- clean (110) surface of tungsten, reaction MoCl5 → MoCl4* + Cl* at a full inhibitor layer of bis(dimethylamino)dimethylsilane (bound by SiMe2(NMe2)2 → SiC4H12N* + C2H6N*; 1.3 per nm²), less one molecule per cell,, 1.48 nm² cell: r2SCAN+rVV10 Bader charge of the reacting Mo atom at the transition state 1.02 e, Bader charge of the reacting Cl atom at the transition state -0.62 e
- clean (111) surface of platinum, reaction MoCp2H2 → MoH2(C5H5)* + C5H5* (MoCp2H2 = bis(cyclopentadienyl)dihydridomolybdenum), 1.07 nm² cell: r2SCAN+rVV10 (remark: its electronic state is in doubt) Bader charge of the reacting Mo atom at the transition state 1.36 e